Simulation summary

We ran PBEsol on the (11-20) surface of Rh3Co4 in R3m (3.9 Å film) and found that its γ_surf is 2.70 J m-2.

We ran HSE06 on the (10-10) surface of HfZr2Ru3 in P-3m1 (3.9 Å film) (remark: doubtful: it includes the strain energy of another functional's geometry) and found that its γ_surf is 2.71 J m-2.

We ran BEEF-vdW on the (0001) face of MgNi₂Cu₃ in R3̄m (18.8 Å thick film) (remark: doubtful: it includes the strain energy of another functional's geometry) and found that its γ_surf is 1.09 J m-2.

We ran r2SCAN on the (110) surface of wolframite-type ScTaO4 in P2/c (3.7 Å film) and found that its γ_surf is 1.23 J m-2.

We ran r²SCAN+rVV10+SOC on the (100) surface of CsCuSe in Cmcm (8.2 Å film) (remark: doubtful: it includes the strain energy of another functional's geometry) and found that its γ_surf is 0.38 J m-2.

We ran r2SCAN on the (112̄0) face of Ti₄CuAl₃ in R3m (7.1 Å thick film) and found that its γ_surf is 1.64 J m-2.

When the (110) face of YAg₂In in Fm3̄m (9.7 Å thick film) is calculated with HISS (remark: doubtful: it includes the strain energy of another functional's geometry), the γ_surf is 1.15 J m-2.

When the (110) surface of Ba2SrMg in P4/mmm (15.3 Å film) is calculated with MS0 (remark: doubtful: it includes the strain energy of another functional's geometry), the γ_surf is 0.36 J m-2.

When the (11-20) surface of CaHgI2 in R-3m (19.7 Å film) is calculated with r2SCAN, the γ_surf is 0.21 J m-2.

When the (100) face of YIrZn in Cmcm (8.3 Å thick film) is calculated with r2SCAN, the γ_surf is 1.48 J m-2.

We ran PBEsol on the (112̄0) face of YNi₂In in R3̄m (8.8 Å thick film) and found that its γ_surf is 1.51 J m-2.

When the (100) face of Pt₇Ga₂Sn in I4/mmm (6.1 Å thick film) is calculated with PBEsol, the γ_surf is 1.75 J m-2.

When the (110) face of Ag₃CuAl₃ in I4mm (6.3 Å thick film) is calculated with r2SCAN, the γ_surf is 1.01 J m-2.

When the (100) face of CoNi₂Cu in I4/mmm (5.2 Å thick film) is calculated with WC (remark: doubtful: it includes the strain energy of another functional's geometry), the γ_surf is 2.50 J m-2.

We ran HSE06 on the (101) face of ordered Ta₀.₈Nb₀.₂Ir in P4/mmm (11.3 Å thick film) (remark: doubtful: it includes the strain energy of another functional's geometry) and found that its γ_surf is 3.05 J m-2.

When the (110) face of Ti₄Fe₅Ga in P4/mmm (6.2 Å thick film) is calculated with r2SCAN (remark: doubtful), the γ_surf is 2.10 J m-2.

We ran PET-MAD-S 1.6 (machine-learned potential) on the (100) face of In₃BiTe₄ in I4/mmm (9.4 Å thick film) and found that its γ_surf is 0.24 J m-2.

We ran optB86b-vdW on the (110) face of ScHfRhCo in F4̄3m (6.7 Å thick film) (remark: doubtful: it includes the strain energy of another functional's geometry) and found that its γ_surf is 1.93 J m-2.

When the (110) face of NbMo in Pm3̄m (13.6 Å thick film) is calculated with WC (remark: doubtful: it includes the strain energy of another functional's geometry), the γ_surf is 2.94 J m-2.

When the (010) surface of NaLiTe in Pnma (4.6 Å film) is calculated with PBEsol, the γ_surf is 0.40 J m-2.

When the (010) surface of Ti2Cu3Al in Cmmm (12.7 Å film) is calculated with PET-OMat-S (machine-learned potential), the γ_surf is 1.84 J m-2.

When the (101̄0) face of Hf₂Ni₄ZnIn in P3̄m1 (3.6 Å thick film) is calculated with MACE-MPA-0 (machine-learned potential), the γ_surf is 2.23 J m-2.

When the (112̄0) face of NiAgCu₂ in R3m (6.6 Å thick film) is calculated with PBEsol, the γ_surf is 1.58 J m-2.

When the (110) surface of Sr2Pd3 in Cmce (7.2 Å film) is calculated with HSE06 (remark: doubtful: it includes the strain energy of another functional's geometry), the γ_surf is 0.94 J m-2.

We ran HSE06 on the (100) surface of Mg2Au3Ag3 in Immm (9.6 Å film) (remark: doubtful: it includes the strain energy of another functional's geometry) and found that its γ_surf is 0.78 J m-2.

When the (101) face of Mg₅Y in P4/mmm (13.3 Å thick film) is calculated with PET-MAD-S 1.6 (machine-learned potential), the γ_surf is 0.91 J m-2.

We ran HSE06 on the (101̄0) face of Zr₃Mn₃Ge₂Si in P6̄2m (22.7 Å thick film) (remark: doubtful: it includes the strain energy of another functional's geometry) and found that its γ_surf is 2.28 J m-2.

When the (010) face of La₃Ni₄Si₂ in C2/m (8.0 Å thick film) is calculated with HSE06 (remark: doubtful: it includes the strain energy of another functional's geometry), the γ_surf is 1.39 J m-2.

When the (112̄0) face of Hf₂ZrN₂ in R3m (8.0 Å thick film) is calculated with PBEsol, the γ_surf is 2.49 J m-2.

When the (110) surface of Zr3Pd2In in P4/mmm (8.9 Å film) is calculated with r²SCAN+rVV10, the γ_surf is 1.64 J m-2.

We ran r²SCAN+rVV10 on the (100) face of ordered Sn₁.₅Ge₂.₅C in Imm2 (7.7 Å thick film) (remark: doubtful: it includes the strain energy of another functional's geometry) and found that its γ_surf is 0.87 J m-2.

When the (100) surface of YbRu2Ge2 in I4/mmm (10.5 Å film) is calculated with LDA (remark: doubtful: it includes the strain energy of another functional's geometry), the γ_surf is 2.05 J m-2.